DFT results

crystal & symmetry & system & theory & remark & result & observed \\
\hline
HfSnSe2Te2 & P-3m1 & -3.6% uniaxial strain along [0001], other dimensions held & rev-vdW-DF2 & without LO-TO splitting & maximum zone-center phonon frequency (no LO-TO splitting) 232 cm^-1 & - \\
MoSi2-type Ti2Pd & - & - & vdW-DF-cx & - & near-Fermi-level density of states (DOS, window half-width ≈ 0.2 eV) 0.626 states/eV per atom; avg. Fermi velocity vF 4.203 10⁵ m/s & - \\
Hf2ZrN2 & C2/m & - & r2SCAN & - & cell length a 5.597 Å; cell length b 3.230 Å; c lattice constant 8.005 Å; mass per unit volume 11.24 g/cm³; average nearest-neighbour interatomic distance 2.273 Å; average distance between Zr and its 6 nearest neighbours 2.291 Å & - \\
MgHgTe2 & Pmn2_1 & on the lattice of MgCdTe2 & TASK & - & theoretical minimum direct band gap 1.507 eV & - \\
Nb5Al & Cmmm & - & r²SCAN+SOC & - & near-Fermi-level density of states (DOS, window half-width ≈ 0.2 eV) 0.860 states/eV per atom & - \\
PbTiO3 & P2_1/m & - & r2SCAN & - & ΔEf -2.53 eV atom⁻¹ & PbTiO3 (distorted CaTiO3 type, P4mm): formation enthalpy = -286.5 kcal/mol (298 K) \\
MgCdTe2 & P-4m2 & +2.4% biaxial strain in the (001) plane & r2SCAN & - & atomic volume 34.9 Å^3/atom & - \\
Pb2ZrTiO6 & Cm & - & MACE-MPA-0 (machine-learned potential) & - & atomic volume 14.4 Å^3/atom & - \\
NiSnF6 & R-3 & -3% uniaxial strain along [0001] & MACE-MPA-0 (machine-learned potential) & - & lowest q = 0 optical phonon frequency ν_opt (minus sign if imaginary) 112.3 cm^-1 & - \\
Cs2PbZnF6 & Fm-3m & on the lattice of Rb2PbZnF6 & HSE06 & - & theoretical minimum direct band gap 6.465 eV & - \\
ScAgCd2 & Fm-3m & -0.8% biaxial strain in the (111) plane & SevenNet-l3i5 (machine-learned potential) & - & atomic volume 20.2 Å^3/atom & - \\
RuCo2Ni2 & R-3m & +1.6% biaxial strain in the (0001) plane & PBEsol+DMFT & - & max. long-lived d moment (PM state) 1.034 μB; largest instantaneous d-shell magnetic moment 1.713 μB; quasiparticle mass renormalisation 2.429 & - \\
MgCd3Zn3Se7 & R3m & - & PBEsol & - & orientationally averaged effective hole mass (harmonic average) 0.235 m₀; shear modulus (VRH average) 19.12 GPa; VRH Young's modulus 51.43 GPa; second-order elastic constant C11 83.98 GPa; second-order elastic constant C12 40.42 GPa & - \\
CaYPd4Al2 & P-6m2 & - & r2SCAN & - & mass per unit volume 6.621 g/cm³; average nearest-neighbour interatomic distance 2.691 Å; cell length a 4.330 Å; c lattice constant 9.400 Å; mean Ca-site bond distance (CN = 8) 3.061 Å & - \\
BeHg3S2Se2 & Fmm2 & +2% biaxial strain in the (001) plane, other dimensions held & r2SCAN & - & ΔE vs. the undeformed cell 7.360 meV per atom; mean in-plane normal stress in the tension-positive convention 2.334 GPa & - \\
Hf3ZrN4Se2 & Cm & - & PET-OMat-S (machine-learned potential) & - & atomic volume 15.2 Å^3/atom & - \\